chlorinated rutile TiO2(110), with 2.6 terminal Cl and 2.6 bridging Cl per nm², surface Ti atom (bonded to 5 O, and to F of the adsorbate; 2.2 Å below the adsorbate-free surface's top heavy atom) beside reacted F2 (split into 2 × F (on Ti)), coverage 0.87 per nm²; HSE06 ΔSCF on r2SCAN+rVV10 geometries (remark: its lab check passed, but had no case like this; its calibration, in a metal, may not carry over; other products may be lower; less sure, as electrons probably drifted into a level that the hole pulls down; less sure for a transition metal in a compound); core-level Ti 2p3/2 binding energy (from the vacuum level of the adsorbate-free surface, calibrated to one measured line) 465.17 eV